According to transition-state theory on rev-vdW-DF2//r²SCAN+rVV10, the reaction O-H* + Mn(iPr-amd)2 → O-Mn(iPr-amd)* + HiPr-amd (Mn(iPr-amd)2 = bis(N,N'-diisopropylacetamidinato)manganese) at a full inhibitor layer of (dimethylamino)trimethylsilane (bound by SiMe3(NMe2) + H* → SiC3H9* + C2H7N; 2.8 per nm²) on amorphous SiO2 with 4.1×10¹⁴ OH/cm² (lateral cell area 1.45 nm², under 10 Pa of gas) (remark: not checked against measurements; a higher saddle may lie on the way; one patch of a glass that a learned potential made; the slab has a lower form; with estimated vibrations) has an activation energy of the reaction from the adsorbed state, from the local Arrhenius slope at 250 °C of 3.33 eV, a log10 of the forward rate constant from the adsorbed state (s⁻¹) at 250 °C of -22.8, a log10 kr (reverse reaction, kr in s⁻¹) at 250 °C of 0.3 and a log10 of the reaction probability per surface collision at 250 °C of -36.5.